We ran GGA-PBEsol on AlLu2O6Sn3 [C2/m] and found that its mean distance from the Al site to its 6 nearest neighbours is 1.963 Å.

We ran r²SCAN on AlInRb2S4 [P2/m] and found that its mean distance from the Al site to its 6 nearest neighbours is 2.510 Å.